Calculated properties

compound, space group, case, functional, remark, result
AgTe₂Se, I4/mmm, -, DFT-r2SCAN, doubtful, density of states within about 0.4 eV of the Fermi level 0.458 states/eV per atom
CsLaS₂, R3̄m, "Cd-for-La substitution (CdLa), 1 in 7", DFT-r2SCAN, -, net spin moment of the cell 1 μB; largest spin moment on one atom 0.119 μB
(110) GdC₂ surface, I4/mmm, 13.0 Å film, DFT-PBEsol, not the ground state, mean distance to the nearest neighbour 1.688 Å; distance between the film's outermost nuclei 10.49 Å; shortest distance between two atoms 1.291 Å
(010) TaNb₂CN₂ surface, Imm2, 4.4 Å film, DFT-r2SCAN, doubtful: it includes the strain energy of another functional's geometry, surface energy 1.2 J/m²